First-principles data

Q: What does GGA-PBEsol give for t-Hf0.5Zr0.5O2:Al (P42/nmc) with 6.25% Al on the cation sublattice and 1.56% charge-compensating V_O on the O sublattice (clamped to the polar phase's (111) plane at +1% biaxial strain, in its own lowest orientation, one quasi-random Hf15Zr15Al2O63 cell) (remark: not checked against measurements; the tetragonal cell is distorted, and is tetragonal only on average)?
A: The computed electronic band gap (counting any defect levels) is 4.06 eV.

Task: estimate the r2SCAN ΔSCF on r2SCAN+rVV10 geometries result for a surface Mo atom (bonded to O and 10 Mo, and to 2 C of the adsorbate; 1.0 Å below the adsorbate-free surface's top heavy atom) beside intact adsorbed (benzene)(1,3-cyclohexadiene)ruthenium on 0.5 ML O(3-fold hollow)/Mo(110)-(2×1) (coverage 0.89 per nm²) (remark: its lab check passed, but had no case like this; partly dissociated, with a bond stretched by over 18%; at best metastable, as a reacted form is lower).
Answer: EB(Mo 3d5/2) (EF = 0, calibrated to one experimental line) 227.99 eV, ΔEB(Mo 3d5/2) relative to the substrate line 0.10 eV, Mo 3d5/2 XPS shift due to initial-state effects, measured from the substrate's own peak 0.19 eV and final-state (screening) contribution to the Mo 3d5/2 binding energy shift from the substrate line -0.09 eV